Simulation summary

RuCl2(CO)3 adsorbed on Al-terminated RuAl(100) precovered with 14.9 Al per nm², 1.07 nm² cell by rev-vdW-DF2 (remark: it may split as it lands; the layer is metastable) -> nearest-neighbour Ru_ads–Al_surf distance 2.39 angstrom, nearest-neighbour C_ads–Al_surf distance 2.04 angstrom, nearest-neighbour O_ads–Al_surf distance 1.82 angstrom, nearest-neighbour Cl_ads–Al_surf distance 2.23 angstrom, longest Ru–C bond in the adsorbed species 2.30 angstrom, longest C–O bond in the adsorbed species 1.50 angstrom